Computed values

According to r2SCAN+rVV10, Al$_2$FeSe$_4$ (P$\bar{3}$m1, #164) has a mass per unit volume of 4.35 g/cc, a decomposition energy (negative if stable) of 48 meV/atom and a cohesion energy of 4.09 eV per atom. According to r²SCAN, LaPdCuSi2 (I-4m2) has a mean atomic volume of 18 Å³ per atom.